Simulation summary

Q: What does r2SCAN+rVV10 give for Sc2TeSe2 in Immm?
A: The E above hull is 33 meV/atom, the cohesive energy is 5.03 eV/atom, the theoretical density is 4.70 g cm⁻³ and the ΔE$_f$ with SOC is -1.761 eV/atom.

Task: estimate the r2SCAN + SOC result for holes in ZnGeAsP in R3m (remark: The undoped crystal's own electrons and holes change the coefficient by 10 μV/K or more up to 10²⁰ per cm³ at 300 K, up to 10²⁰ at 600 K and up to 10²⁰ at 900 K, and the second set's often at heavier doping and lower temperature too. Those values, of which some even have their sign reversed, hang on the overlap, and on giving electrons and holes the same relaxation time. r2SCAN can close a real gap. HSE06 gives these bands a gap of 0.04 eV).
Answer: thermoelectric power (TEP) at 600 K with doping of 1e+18 per cubic centimetre -72 μV/K, thermoelectric power (TEP) at 600 K with doping of 1e+19 per cubic centimetre -61 μV/K, thermoelectric power (TEP) at 600 K with doping of 1e+20 per cubic centimetre 45 μV/K and thermoelectric power (TEP) at 600 K with doping of 1e+21 per cubic centimetre 61 μV/K

Task: estimate the r2SCAN + SOC result for electron transport in Na$_5$Zr$_2$F$_{13}$ in C2/m, no. 12 (remark: The electrons are so heavy that they may hop rather than move in bands, which the calculation assumes).
Answer: maximum PF/τ at 300 K 9.1 ×10¹⁰ W/(m K² s), maximum PF/τ at 600 K 11 ×10¹⁰ W/(m K² s) and maximum PF/τ at 900 K 10 ×10¹⁰ W/(m K² s)

Q: What does r2SCAN meta-GGA give for SrGa$_2$P$_2$ in R$\bar{3}$m, no. 166 (at 600 kelvin)?
A: The lattice thermal conductivity (k$_L$) is 5.1 W/m-K, the isotope-pure lattice thermal conductivity (LTC) is 5.1 W/m-K, the κ$_{ph}$ with boundary scattering for 100 nm grains is 3.8 W/m-K, the phonon thermal diffusivity D$_{ph}$ is 2.8 mm²/s, the C$_V$/V is 1.81 MJ/(m³ K) and the specific-heat-weighted anharmonic phonon linewidth in percent of frequency is 2.4.